HSE06+D3 gives PtSbP (space group Pbca) a formation energy of -0.67 eV per atom.

r2SCAN meta-GGA predicts that tetragonal Au1 Pt3 Th1 U1 (space group P-4m2, tetragonal) has a theoretical band gap of 0.00 eV.